Formula  Symmetry  Functional  Result
MnFe₃Si₄  R3  DFT-r2SCAN  elongation of the equilibrium crystal habit 1; equilibrium crystal shape (ECS) flatness 1.01; Wulff-averaged surface energy 1.969 J m-2; E_form (5 nm NP) -0.113 eV per atom; ECS sphericity 0.96
AuCu3-type YIn₃  -  r²SCAN+rVV10  elongation of the equilibrium crystal habit 1; equilibrium crystal shape (ECS) flatness 1; Wulff-averaged surface energy 0.915 J m-2; E_form (5 nm NP) -0.368 eV per atom; ECS sphericity 0.93
YTa₃C₄  Cmmm  DFT-r2SCAN  elongation of the equilibrium crystal habit 1.08; equilibrium crystal shape (ECS) flatness 1.01; Wulff-averaged surface energy 1.434 J m-2; E_form (5 nm NP) -0.478 eV per atom; ECS sphericity 0.81
YIr₃B₂  P6/mmm  DFT-r2SCAN  elongation of the equilibrium crystal habit 1; equilibrium crystal shape (ECS) flatness 1.186; area fraction of the dominant facet family in the Wulff shape 28 %; Wulff-averaged surface energy 2.04 J m-2; E_form (5 nm NP) -0.542 eV per atom; ECS sphericity 0.96
stannite-type Cu₂ZnSiTe₄  -  r²SCAN+rVV10  elongation of the equilibrium crystal habit 1; equilibrium crystal shape (ECS) flatness 1.07; area fraction of the dominant facet family in the Wulff shape 41 %; Wulff-averaged surface energy 0.548 J m-2; E_form (5 nm NP) -0.093 eV per atom; ECS sphericity 0.95
Cd₃BeS₄  I4̄2m  r²SCAN+rVV10  elongation of the equilibrium crystal habit 1; equilibrium crystal shape (ECS) flatness 1.04; area fraction of the dominant facet family in the Wulff shape 69 %; Wulff-averaged surface energy 0.61 J m-2; E_form (5 nm NP) -0.761 eV per atom; ECS sphericity 0.904
Ti3SiC2  P63/mmc  DFT-r2SCAN  elongation of the equilibrium crystal habit 1.37; equilibrium crystal shape (ECS) flatness 1; area fraction of the dominant facet family in the Wulff shape 46 %; Wulff-averaged surface energy 2.38 J m-2; E_form (5 nm NP) -0.697 eV per atom; ECS sphericity 0.93
LiAc₂Ge₃  Fmmm  r²SCAN+rVV10  elongation of the equilibrium crystal habit 1.03; equilibrium crystal shape (ECS) flatness 1.04; Wulff-averaged surface energy 1.03 J m-2; E_form (5 nm NP) -0.588 eV per atom; ECS sphericity 0.95
MgPt3O6  Cmmm  DFT-r2SCAN  elongation of the equilibrium crystal habit 1.14; equilibrium crystal shape (ECS) flatness 1.3; area fraction of the dominant facet family in the Wulff shape 53 %; Wulff-averaged surface energy 1.639 J m-2; E_form (5 nm NP) -0.979 eV per atom; ECS sphericity 0.89
Ca₉Sn₃O₂  P3̄m1  r²SCAN+rVV10  elongation of the equilibrium crystal habit 1; equilibrium crystal shape (ECS) flatness 1; area fraction of the dominant facet family in the Wulff shape 36 %; Wulff-averaged surface energy 0.953 J m-2; E_form (5 nm NP) -1.284 eV per atom; ECS sphericity 0.95
NdMn2Si2  I4/mmm  DFT-r2SCAN  elongation of the equilibrium crystal habit 1; equilibrium crystal shape (ECS) flatness 1.24; area fraction of the dominant facet family in the Wulff shape 54 %; Wulff-averaged surface energy 1.31 J m-2; E_form (5 nm NP) -0.434 eV per atom; ECS sphericity 0.92
Ni₂CoO₄ spinel  Fd3̄m  DFT-r2SCAN  elongation of the equilibrium crystal habit 1; equilibrium crystal shape (ECS) flatness 1; Wulff-averaged surface energy 1.482 J m-2; E_form (5 nm NP) -1.123 eV per atom; ECS sphericity 0.96